DFT results

Calculations on Ba4Sn (I4/m) with DFT-r2SCAN yield a stiffness matrix element C33 of 31.81 GPa, a stiffness matrix element C44 of 8.95 GPa, a polycrystalline Poisson's ratio ν (Hill average) of 0.273, a longitudinal sound velocity vl (polycrystalline) of 2.178 km/s, an aggregate shear-wave velocity VS of 1.217 km/s and a Debye temperature from elastic wave velocities of 106.2 K. With DFT-PBEsol, we obtain for Ag4NpO5 (I4/m) a stiffness matrix element C33 of 243.0 GPa, a stiffness matrix element C44 of 25.89 GPa, a polycrystalline Poisson's ratio ν (Hill average) of 0.374, a longitudinal sound velocity vl (polycrystalline) of 3.776 km/s, an aggregate shear-wave velocity VS of 1.694 km/s and a Debye temperature from elastic wave velocities of 235.4 K. Calculations on SnSi4 (I41/amd) with DFT-r2SCAN yield a stiffness matrix element C33 of 138.8 GPa, a stiffness matrix element C44 of 65.12 GPa, a polycrystalline Poisson's ratio ν (Hill average) of 0.225, a hardness (Vickers, empirical estimate) of 8.301 GPa, a longitudinal sound velocity vl (polycrystalline) of 6.776 km/s and an aggregate shear-wave velocity VS of 4.037 km/s. With DFT-PBEsol, we obtain for CaTaNO2 (P4mm) a stiffness matrix element C33 of 101.3 GPa, a stiffness matrix element C44 of 58.44 GPa, a polycrystalline Poisson's ratio ν (Hill average) of 0.298, a longitudinal sound velocity vl (polycrystalline) of 5.455 km/s, an aggregate shear-wave velocity VS of 2.929 km/s and a Debye temperature from elastic wave velocities of 413.5 K. With DFT-HSE06, we obtain for Ba6NiCu (P-31c) a stiffness matrix element C33 of 26.28 GPa, a stiffness matrix element C44 of 6.56 GPa, a polycrystalline Poisson's ratio ν (Hill average) of 0.238, a longitudinal sound velocity vl (polycrystalline) of 2.368 km/s, an aggregate shear-wave velocity VS of 1.389 km/s and a Debye temperature from elastic wave velocities of 123.1 K. Calculations on Sr2AgO2I (R-3m) with vdW-DF yield a stiffness matrix element C33 of 79.42 GPa, a stiffness matrix element C44 of 13.97 GPa, a polycrystalline Poisson's ratio ν (Hill average) of 0.319, a longitudinal sound velocity vl (polycrystalline) of 3.844 km/s, an aggregate shear-wave velocity VS of 1.981 km/s and a Debye temperature from elastic wave velocities of 221.3 K. Calculations on Pt5Au (P4/mmm) with DFT-r2SCAN yield a stiffness matrix element C33 of 288.5 GPa, a stiffness matrix element C44 of 50.43 GPa, a polycrystalline Poisson's ratio ν (Hill average) of 0.406, a longitudinal sound velocity vl (polycrystalline) of 3.864 km/s, an aggregate shear-wave velocity VS of 1.535 km/s and a Debye temperature from elastic wave velocities of 207.0 K. With DFT-r2SCAN, we obtain for BaAu2Si (P63/mmc) a stiffness matrix element C33 of 92.18 GPa, a stiffness matrix element C44 of 20.07 GPa, a polycrystalline Poisson's ratio ν (Hill average) of 0.343, a longitudinal sound velocity vl (polycrystalline) of 3.209 km/s, an aggregate shear-wave velocity VS of 1.567 km/s and a Debye temperature from elastic wave velocities of 180.0 K. Calculations on RbMgAgTe2 (I-4m2) with PBEsol+D3(BJ) yield a stiffness matrix element C33 of 51.13 GPa, a stiffness matrix element C44 of 12.13 GPa, a polycrystalline Poisson's ratio ν (Hill average) of 0.286, a longitudinal sound velocity vl (polycrystalline) of 3.024 km/s, an aggregate shear-wave velocity VS of 1.654 km/s and a Debye temperature from elastic wave velocities of 178.8 K. Calculations on Rb2K2ZnBi2 (R-3m) with DFT-r2SCAN yield a stiffness matrix element C33 of 31.01 GPa, a stiffness matrix element C44 of 2.97 GPa, a polycrystalline Poisson's ratio ν (Hill average) of 0.296, a longitudinal sound velocity vl (polycrystalline) of 2.278 km/s, an aggregate shear-wave velocity VS of 1.226 km/s and a Debye temperature from elastic wave velocities of 113.2 K. With DFT-r2SCAN, we obtain for InGa3Al3As7 (R3m) (lattice parameters set to InGa3Al3P7 values) a stiffness matrix element C33 of 196.1 GPa, a stiffness matrix element C44 of 37.32 GPa, a polycrystalline Poisson's ratio ν (Hill average) of 0.327, a longitudinal sound velocity vl (polycrystalline) of 5.715 km/s, an aggregate shear-wave velocity VS of 2.898 km/s and a Debye temperature from elastic wave velocities of 349.8 K. Calculations on CsRbMgFeH6 (P3m1) with DFT-PBEsol yield a stiffness matrix element C33 of 111.3 GPa, a stiffness matrix element C44 of 6.76 GPa, a polycrystalline Poisson's ratio ν (Hill average) of 0.251, a longitudinal sound velocity vl (polycrystalline) of 3.442 km/s, an aggregate shear-wave velocity VS of 1.984 km/s and a Debye temperature from elastic wave velocities of 263.9 K. Calculations on RbCaSbI6 (P312) with DFT-r2SCAN yield a stiffness matrix element C33 of 8.08 GPa, a stiffness matrix element C44 of 4.56 GPa, a polycrystalline Poisson's ratio ν (Hill average) of 0.325, a longitudinal sound velocity vl (polycrystalline) of 1.954 km/s, an aggregate shear-wave velocity VS of 0.995 km/s and a Debye temperature from elastic wave velocities of 90.93 K. Calculations on Mo4IrRhCo2 (P4/mmm) with DFT-r2SCAN yield a stiffness matrix element C33 of 480.7 GPa, a stiffness matrix element C44 of 183.6 GPa, a polycrystalline Poisson's ratio ν (Hill average) of 0.285, a longitudinal sound velocity vl (polycrystalline) of 6.347 km/s, an aggregate shear-wave velocity VS of 3.482 km/s and a Debye temperature from elastic wave velocities of 483.0 K. With DFT-r2SCAN, we obtain for TaCo4Si5 (P4/mmm) a stiffness matrix element C33 of 353.7 GPa, a stiffness matrix element C44 of 65.48 GPa, a polycrystalline Poisson's ratio ν (Hill average) of 0.398, a longitudinal sound velocity vl (polycrystalline) of 6.027 km/s, an aggregate shear-wave velocity VS of 2.486 km/s and a Debye temperature from elastic wave velocities of 373.2 K. Calculations on NaScSe2 (P63/mmc) (lattice parameters set to NaScS2 values) with DFT-PBEsol yield a stiffness matrix element C33 of 129.2 GPa, a stiffness matrix element C44 of 36.59 GPa, a polycrystalline Poisson's ratio ν (Hill average) of 0.305, a longitudinal sound velocity vl (polycrystalline) of 5.290 km/s, an aggregate shear-wave velocity VS of 2.804 km/s and a Debye temperature from elastic wave velocities of 344.5 K. With DFT-r2SCAN, we obtain for Ga4C3 (R-3m) a stiffness matrix element C33 of 248.1 GPa, a stiffness matrix element C44 of 95.61 GPa, a polycrystalline Poisson's ratio ν (Hill average) of 0.210, a longitudinal sound velocity vl (polycrystalline) of 6.905 km/s, an aggregate shear-wave velocity VS of 4.185 km/s and a Debye temperature from elastic wave velocities of 595.5 K. With DFT-PBEsol, we obtain for ZrAuGa (P63/mmc) a stiffness matrix element C33 of 156.6 GPa, a stiffness matrix element C44 of 55.11 GPa, a polycrystalline Poisson's ratio ν (Hill average) of 0.305, a longitudinal sound velocity vl (polycrystalline) of 4.476 km/s, an aggregate shear-wave velocity VS of 2.369 km/s and a Debye temperature from elastic wave velocities of 302.5 K. With DFT-r2SCAN, we obtain for Ti2S (P63/mmc) a stiffness matrix element C33 of 293.3 GPa, a stiffness matrix element C44 of 98.09 GPa, a polycrystalline Poisson's ratio ν (Hill average) of 0.271, a longitudinal sound velocity vl (polycrystalline) of 7.216 km/s, an aggregate shear-wave velocity VS of 4.046 km/s and a Debye temperature from elastic wave velocities of 531.4 K. With DFT-r2SCAN, we obtain for Ba5As2OSe (P4/mmm) (lattice parameters set to Ba5Sb2OSe values) a stiffness matrix element C33 of 50.26 GPa, a stiffness matrix element C44 of 19.53 GPa, a polycrystalline Poisson's ratio ν (Hill average) of 0.215, a longitudinal sound velocity vl (polycrystalline) of 3.448 km/s, an aggregate shear-wave velocity VS of 2.077 km/s and a Debye temperature from elastic wave velocities of 204.6 K. With DFT-PBEsol, we obtain for MgPd4Zn3 (P4/mmm) a stiffness matrix element C33 of 183.0 GPa, a stiffness matrix element C44 of 92.67 GPa, a polycrystalline Poisson's ratio ν (Hill average) of 0.309, a longitudinal sound velocity vl (polycrystalline) of 4.980 km/s, an aggregate shear-wave velocity VS of 2.619 km/s and a Debye temperature from elastic wave velocities of 361.2 K. With DFT-HSE06, we obtain for Sr4ZnCdPb4O2S12 (P-4) a stiffness matrix element C33 of 74.04 GPa, a stiffness matrix element C44 of 15.13 GPa, a polycrystalline Poisson's ratio ν (Hill average) of 0.299, a longitudinal sound velocity vl (polycrystalline) of 3.673 km/s, an aggregate shear-wave velocity VS of 1.968 km/s and a Debye temperature from elastic wave velocities of 219.6 K. Calculations on Ba2Au4InSi3 (P-4m2) with DFT-PBEsol yield a stiffness matrix element C33 of 122.2 GPa, a stiffness matrix element C44 of 43.22 GPa, a polycrystalline Poisson's ratio ν (Hill average) of 0.319, a longitudinal sound velocity vl (polycrystalline) of 3.714 km/s, an aggregate shear-wave velocity VS of 1.913 km/s and a Debye temperature from elastic wave velocities of 228.5 K. With DFT-r2SCAN, we obtain for CsNa2PSe4 (I-42m) a stiffness matrix element C33 of 26.68 GPa, a stiffness matrix element C44 of 6.23 GPa, a polycrystalline Poisson's ratio ν (Hill average) of 0.317, a longitudinal sound velocity vl (polycrystalline) of 3.050 km/s, an aggregate shear-wave velocity VS of 1.578 km/s and a Debye temperature from elastic wave velocities of 167.0 K.